[optB88-vdW] TiSn3S8 [R-3m], neutral Sn self-interstitial, 24-atom supercell (remark: doubtful): net spin moment of the cell = 0.188 μB, largest spin moment on one atom = 0.074 μB
[r2SCAN+D3(BJ)] Ga7AlTe4Se4 [P3m1], Pb substituting for Ga (site 5 of 7), 1 in 21 (remark: doubtful): net spin moment of the cell = 0.250 μB, largest spin moment on one atom = 0.041 μB
[r2SCAN+rVV10] MnCrF5 [C2/c], Al substituting for Mn, 1 in 4: net spin moment of the cell = 28 μB, largest spin moment on one atom = 4.312 μB
[r2SCAN meta-GGA] FrMnO6At [P312], neutral Mn interstitial, 27-atom cell (remark: not the ground state): net spin moment of the cell = 12.07 μB, largest spin moment on one atom = 4.772 μB
[EV93] alpha-CuInSe2, W-for-In substitution, on 1 of 10 sublattice sites: net spin moment of the cell = 1.071 μB, largest spin moment on one atom = 0.768 μB
[v2-sregTM] LiH2N, Ni-for-Li substitution in a sheet, Ni doping level: 25%: net spin moment of the cell = 1 μB, largest spin moment on one atom = 0.942 μB
[r2SCAN+rVV10] Ba2LaFeO6 [Fm-3m], neutral Ba vacancy, 30-atom cell (remark: not the ground state): net spin moment of the cell = 11 μB, largest spin moment on one atom = 2.506 μB
[PBEsol+SOC] zinc-blende AlAs, Nb-for-Al substitution, on 1 of 27 sublattice sites: net spin moment of the cell = 1.993 μB, largest spin moment on one atom = 1.246 μB, largest orbital moment on one atom, in size = 0.066 μB